DFT results

FePtNi₂ (100) surface (I4̄m2, #119), film thickness 5.4 Å; HSE06 hybrid DFT; workfunction 4.44 eV
SiSSe (P1̄, #2), As substituting for S, 1 of 12 replaced; r²SCAN+D3(BJ); substitution energy E_sub 2.15 eV
TiNbCo₁₆ (C2/m, #12); DFT (PBEsol); E_form -0.06 eV/atom
ordered In₀.₅Al₀.₅P₀.₅Sb₀.₅ (Pmm2, #25); r2SCAN meta-GGA; unit cell dimension a 4.251 angstrom; b lattice parameter 4.254 angstrom; unit-cell edge length c 18.06 angstrom
Ba4RhO6 (I4/mmm); HSE06 hybrid DFT; electronic DOS in a window of about ±0.4 eV centered on the Fermi energy 0.277 states/eV per atom
Nb₄Mo₅ (I4/mmm, #139), Hf substituting for Nb, 1 of 12 replaced; r²SCAN+rVV10+SOC (remark: doubtful: it includes the strain energy of another functional's geometry); substitution energy E_sub 0.30 eV
Ga₇N₂P₂As₃ (P1, #1), C substituting for N (site 2 of 2), 1 of 4 replaced; r²SCAN+D3(BJ)-ATM (remark: doubtful); substitution energy E_sub 1.81 eV
Lu3BiO3 (C2/m); HISS+SOC; theoretical largest gap near EF 0.624 eV; theoretical energy gap between occupied and unoccupied states 0.624 eV